formula & space group & method & remark & result \\
\hline
CaNd$_3$Ru$_4$O$_{12}$ (calcium neodymium ruthenium oxide) & Pm, No. 6 & r2SCAN meta-GGA & 4f moments left out & maximum local moment m$_{max}$ 0.74 μ_B; saturation magnetic polarisation J$_s$ 0.24 T; absolute DOS spin polarization at E$_F$ 100 %; energy change from FM to the most stable non-FM ordering 13 meV per magnetic atom \\
Cu$_2$(HCO$_3$)(NO$_3$)$_3$ & P$\bar{1}$, No. 2 & r2SCAN+U+rVV10 & the magnetic order is undecided & maximum local moment m$_{max}$ 0.74 μ_B; saturation magnetic polarisation J$_s$ 0.00 T; energy change from FM to the most stable non-FM ordering -0.8 meV per magnetic atom \\
W$_{19}$AgTe$_6$Se$_{32}$ & R3, No. 146 & r2SCAN+rVV10 & the magnetic order is undecided & maximum local moment m$_{max}$ 0.09 μ_B; saturation magnetic polarisation J$_s$ 0.01 T; absolute DOS spin polarization at E$_F$ 0.00 % \\
PrBi$_8$Fe$_7$B$_{16}$O$_{48}$ & P1, No. 1 & r2SCAN+U & 4f moments left out; the magnetic order is undecided & maximum local moment m$_{max}$ 4.07 μ_B; saturation magnetic polarisation J$_s$ 0.07 T; energy change from FM to the most stable non-FM ordering -7 meV per magnetic atom \\